Computed values

- low-density amorphous InGaZnO₄ (4.75 g/cm³), O atom (bonded to 3 In; 3.54 Å from the defect) at an O vacancy holding one H (charge +1; as H on metal; the missing O was bonded to 2 In and 1 Zn; nearest metals In at 2.1 Å, Zn at 2.5 Å, In at 2.6 Å, Zn at 2.9 Å and Zn at 3.7 Å): r²SCAN (remark: such values missed their lab check; a learned potential made the glass) ¹⁷O quadrupole coupling constant (C_Q) 5.76 MHz, electric field gradient asymmetry parameter 0.41